Task: estimate the DFT (r2SCAN) result for La2 N1 Sn1 [R3̄m, No. 166] (remark: doubtful).
Answer: c-axis Drude plasma frequency 1.796 eV and out-of-plane (c-axis) ρλ product 74.26 10⁻¹⁶ Ω m²

Task: estimate the DFT (PBEsol) result for ordered Ba₀.₅Sr₀.₅AgGa [P3̄m1, No. 164] (remark: doubtful).
Answer: c-axis Drude plasma frequency 3.159 eV

Q: What does DFT (r2SCAN) give for La1 Mg1 Ni2 [R3̄m, No. 166] (remark: doubtful)?
A: The c-axis Drude plasma frequency is 2.769 eV.

Task: estimate the DFT (PBEsol) result for C1 S1 Sc2 [R3̄m, No. 166] (using the Sc₂NS cell parameters) (remark: doubtful).
Answer: c-axis Drude plasma frequency 2.010 eV and out-of-plane (c-axis) ρλ product 69.83 10⁻¹⁶ Ω m²